Computed values

We ran SCAN+rVV10 on tetragonal Cu1 Mn1 Rb1 Te2 [I4̄m2, no. 119] (+2.4% uniaxial strain parallel to [001]) and found that its net magnetic moment μ is 1.0 μB per atom. When monoclinic Br1 Cs1 Fe1 I2 [C2/m, no. 12] (parallel (FM) spin order) is calculated with PBEsol+U, the net magnetic moment μ is 0.8 μB per atom. When cubic Ba2 Fe1 O6 Pb1 [Fm3̄m, no. 225] (under an applied pressure of 12 GPa) is calculated with HSE12s (remark: not the ground state), the net magnetic moment μ is 0.4 μB per atom. We ran r2SCAN+rVV10 on orthorhombic Cr1 Ge1 O3 [Pmma, no. 51] (moments aligned ferromagnetically) and found that its net magnetic moment μ is 0.8 μB per atom. When tetragonal As1 Gd1 Mg1 O1 [P4/nmm, no. 129] is calculated with v2-sregTM, the net magnetic moment μ is 1.8 μB per atom. We ran PBEsol on monoclinic Fe1 In1 O8 Ta2 [Cm, no. 8] and found that its net magnetic moment μ is 0.4 μB per atom. We ran r2SCAN on rocksalt USb and found that its net magnetic moment μ is 1.5 μB per atom. We ran OFR2 on orthorhombic Li2 O3 Ru1 [Immm, no. 71] and found that its net magnetic moment μ is 0.3 μB per atom. We ran r2SCAN+rVV10 on BaCr2O5 [Pmmn] (+4.5% uniaxial strain along [001]) and found that its net magnetic moment μ is 0.0 μB per atom. We ran r2SCAN50 on rhombohedral Co1 La2 O12 Pb1 Sr1 Te2 [R3, no. 146] (lattice fixed to that of BaSrLa₂CoTe₂O₁₂) and found that its net magnetic moment μ is 0.2 μB per atom. We ran LDA on tetragonal Fe3 Hf4 Mn1 [P4/mmm, no. 123] and found that its net magnetic moment μ is 0.0 μB per atom. We ran HISS on LuMn2Sn2 [I4/mmm] (-4.5% biaxial strain in the (100) plane, other dimensions held) (remark: not the ground state; doubtful) and found that its net magnetic moment μ is 0.0 μB per atom. We ran r2SCAN on HfCrRuAl [F-43m] (spins parallel) and found that its net magnetic moment μ is 0.8 μB per atom. When Ni4Sn [R-3m] is calculated with TM, the net magnetic moment μ is 0.4 μB per atom. When post-perovskite Fe₂O₃ ((010) in-plane biaxial strain of -1.2%) is calculated with PBEsol, the net magnetic moment μ is 1.2 μB per atom. As measured, unstrained Fe2O3 (γ (maghemite)) has a saturation moment per atom of 0.478 μB. When hexagonal Co1 In1 La3 S7 [P6₃, no. 173] (moments aligned ferromagnetically) is calculated with PBEsol, the net magnetic moment μ is 0.1 μB per atom.